DFT results

Compound	Space group	Case	Functional	Remark	Nitrogen adsorption energy ΔE_ads per adatom (referenced to ½ N2, negative if favorable, without zero-point correction) [eV]
titanium mononitride	No. 225	freestanding 1.06-nm-thick (100)-oriented thin film, 5-atomic-layer slab, ordered N adsorption on the top side at a coverage of 5.6 × 10¹⁴ atoms/cm²	RPBE on rescaled r²SCAN geometries	not checked against measurements	1.49